Task: estimate the PW91 result for a zinc-blende GaN(110) slab (#216) (9.5 Å thick film) (remark: doubtful: it includes the strain energy of another functional's geometry).
Answer: surface energy 1.8 J/m2

Q: What does PET-OMAD-S (machine-learned potential) give for a rock-salt ZnO(001) slab (19.2 Å thick film)?
A: The surface energy is 0.7 J/m2.

Q: What does DFT-PBEsol give for a Si3C2Ge(100) slab (#44) (9.6 Å thick film)?
A: The surface energy is 1.5 J/m2.

Task: estimate the DFT-r2SCAN result for a MnFeNi(11-20) slab (#156) (3.6 Å thick film) (remark: doubtful: it includes the strain energy of another functional's geometry).
Answer: surface energy 3.1 J/m2

Q: What does PET-OMat-S (machine-learned potential) give for the (110) surface of WMoGeSi3 (P4mm) (9.1 Å film)?
A: The surface energy is 1.8 J/m2.

Q: What does PET-MAD-S 1.6 (machine-learned potential) give for a TiNiSi2(100) slab (#31) (3.8 Å thick film)?
A: The surface energy is 1.6 J/m2.

Task: estimate the MEAM (force field) result for a CrNi3(11-20) slab (#187) (4.9 Å thick film).
Answer: surface energy 2.0 J/m2

Q: What does DFT-r2SCAN give for an antifluorite Mg2Ge(111) slab (#225) (7.3 Å thick film)?
A: The surface energy is 0.7 J/m2.

Task: estimate the DFT-PBE result for a CoRu(110) slab (#123) (7.2 Å thick film) (remark: doubtful: it includes the strain energy of another functional's geometry).
Answer: surface energy 2.9 J/m2

Task: estimate the DFT-PBEsol result for a Rb2BrI(110) slab (#123) (17.7 Å thick film).
Answer: surface energy 0.1 J/m2

Q: What does DFT-PBEsol give for the (100) surface of Cs3BrI2 (Cmmm) (6.3 Å film)?
A: The surface energy is 0.1 J/m2.

Task: estimate the DFT-r2SCAN result for a BeCd4Se2Te3(010) slab (#8) (8.6 Å thick film).
Answer: surface energy 0.3 J/m2

Task: estimate the PET-OMat-S+D3(BJ) (machine-learned potential) result for an A-type Sc2O3(0001) slab (5.6 Å thick film).
Answer: surface energy 0.8 J/m2

Task: estimate the revTPSS result for the (001) surface of α-PbF2 (Pnma) (11.5 Å film) (remark: doubtful: it includes the strain energy of another functional's geometry).
Answer: surface energy 0.2 J/m2

Task: estimate the DFT-PBEsol result for the (110) surface of Heusler LiPd2Ge (Fm-3m) (4.2 Å film).
Answer: surface energy 1.0 J/m2

Task: estimate the DFT-PBEsol result for the (010) surface of TiTaAl4 (Amm2) (7.8 Å film).
Answer: surface energy 2.0 J/m2